When amorphous silicon strontium aluminum oxide (Sr/(Si+Sr+Al) = 0.35, Al/(Si+Sr+Al) = 0.13) is calculated with r²SCAN+rVV10 (remark: a learned potential made the glass; this method failed its lab check; its conductivities tend to be low), the κAF at 300 K is 0.635 W m⁻¹ K⁻¹ and the 300 K thermal diffusivity is 0.340 mm²/s. We ran r²SCAN with HSE06's shift on a-Se-Ga (21 at.% Ga, balance Se) (remark: a learned potential made the glass) and found that its refractive index at 1550 nm is 2.662.